Simulation summary

crystal & functional & remark & Δ_rH(298 K) [eV] \\
\hline
Ru(s) formation from Ru(CH2CHCHCH2)(CO)3(g) and 11 H2O(g) with 7 CO2(g) and 14 H2(g) as by-products & ωB97M-V with measured sublimation enthalpies & this method missed its lab check & 2.90 \\
the reaction Rh(CH2CHCH2)(CO)2(g) + 3/2 N2H4(g) → Rh(s) + 3 HCN(g) + 2 CO(g) + 4 H2(g) & ωB97M(2) with measured sublimation enthalpies & the same calculation in ωB97M-V missed its lab check & 2.72 \\
reaction Ti(N(CH3)2)3Cp(g) + 2/3 Si3H8(g) → TiSi2(s) + 3 CH3NCH2(g) + 5/2 C2H4(g) + 5/3 H2(g) & ωB97M-V with measured sublimation enthalpies and rev-vdW-DF2's formation energy of the solid & this method missed its lab check & 2.55 \\
reaction RuH2(PF3)4(g) + Al(CH3)3(g) + 1/2 H2(g) → RuAl(s) + 4 PF3(g) + 3 CH4(g) & CCSD(T) with measured sublimation enthalpies and rev-vdW-DF2's formation energy of the solid & - & -0.70 \\